Calculated properties

Within LDA, Mg3ZnO4 (P-43m) is found to have a calculated smallest direct gap of 2.842 eV.
OsNO$_{2}$F$_{6}$ (Cmmm, orthorhombic) (pressure: 6 GPa) was studied in r2SCAN+D3(BJ), where its net moment equals 0.3 μB/atom.